DFT results

Compound, Space group, Theory, Mean distance from Cu to its 5 nearest neighbours [Å]
Ba3Mg6Cu2AgIn3, Fmm2, GGA-PBEsol, 2.665